Crystal  Theory  Remark  log10 of the forward rate constant in s⁻¹ at 200 °C  log10 of the forward rate constant in s⁻¹ at 300 °C  log10 of the forward rate constant in s⁻¹ at 400 °C  Common logarithm of the rate constant of the back reaction in s⁻¹ per site, at 300 °C and unit coverages
the reaction AlH3Cl* → AlH2Cl* + H* on Ru(0001)  harmonic transition-state theory on optB88-vdW//rev-vdW-DF2  the same calculation in rev-vdW-DF2 missed its lab check on barriers  13.0  13.1  13.1  13.1